{"compound": "monoclinic MgO₃Zn₂", "space_group": "Cm", "system": "-1.5% isotropic strain within the (001) plane", "method": "rigid-ion Morse (force field)", "energy relative to the unstrained cell [meV/atom]": 2.733, "mean in-plane stress, positive in tension [GPa]": -2.496}
{"compound": "LaOs4Sb12", "space_group": "Im-3", "method": "DFT-PBE", "formation energy [eV/atom]": -0.18}